DFT results

| compound | symmetry | method | remark | electrons' part of the Pockels coefficient (r51) [pm/V] | electrons' part of the Pockels coefficient (r13) [pm/V] | electrons' part of the Pockels coefficient (r41) [pm/V] | electrons' part of the Pockels coefficient (r63) [pm/V] |
|---|---|---|---|---|---|---|---|
| tetragonal Cu2AlBSe4 | I-4, no. 82 | DFT (r2SCAN) | signs depend on the cell's orientation | 0.76 | 0.76 | 0.17 | 0.17 |